35 nm of Si with 4×10²⁰ cm⁻³ P on 4×10¹⁸ cm⁻³ B, after 0.001 s at 1220 °C was studied in VASP (r²SCAN) with the Fermi model, where its drive-in equals 5.02 nm, its sheet resistance equals 147 Ω/sq, its slope at the junction equals 0.768 nm/decade and its active dopant at the surface equals 28.8 10¹⁹ cm⁻³.